Simulation summary

NpSbTe4 (space group C2/m) by r2SCAN+rVV10 -> exfoliation energy 18.5 meV/Å², exfoliation energy 97 meV/atom, layer work function 5.59 eV, layer thickness between outermost nuclei 3.54 Å